DFT results

Crystal & Symmetry & Case & Method & Remark & Formation energy [eV/atom] & measured \\
\hline
monoclinic Sn2Ge2Se2TeS & #6 & - & DFT-LDA & - & -0.28 & - \\
monoclinic PtPdTe2Se2 & #6 & two-dimensional (2D) nanosheet, number of layers: 1 & optB88-vdW & - & -0.13 & - \\
orthorhombic ordered NbAs0.5P0.5 & #44 & - & DFT (r2SCAN) & doubtful: it includes the strain energy of another functional's geometry & -0.95 & - \\
orthorhombic HfTi2Nb2C2N3 & #44 & - & DFT (PBEsol) & - & -1.33 & - \\
ordered GaTe0.5S0.5 & - & two-dimensional (2D) nanosheet & MACE-MPA-0 (machine-learned potential) & - & -0.48 & - \\
cubic MgCuIn4S8 & #216 & - & DFT (PBE) & doubtful: it includes the strain energy of another functional's geometry & -0.61 & - \\
rutile HfO2 & - & - & DFT-LDA & - & -3.97 & HfO2 (hafnia): formation enthalpy = -1113 kJ/mol (298.15 K) \\
SnGeS2Te2 & - & two-dimensional (2D) nanosheet & DFT (PBE) & - & -0.11 & - \\
monoclinic InGaB6N4P4 & #8 & - & DFT (r2SCAN) & - & -0.12 & - \\
FeCoNi & P3m1 & - & DFT (PBEsol) & - & 0.04 & - \\
trigonal Au2CuSn3 & #164 & - & PET-OMAD-S (machine-learned potential) & - & -0.17 & - \\
NiPS3 & C2/m & - & DFT-LDA & not the ground state; doubtful: it includes the strain energy of another functional's geometry & -0.39 & - \\
orthorhombic Mo2Fe & #69 & - & SevenNet-0 (machine-learned potential) & - & -0.06 & - \\
tetragonal CuSnO2 & #99 & two-dimensional (2D) nanosheet, number of layers: 1 & SevenNet-l3i5 (machine-learned potential) & doubtful: it includes the strain energy of another functional's geometry & -0.83 & - \\
Sc4SeTe2S3 & - & two-dimensional (2D) nanosheet & DFT (PBE) & - & -1.45 & - \\
HfTiSi2 & P21/m & - & DFT (PBEsol) & - & -0.86 & - \\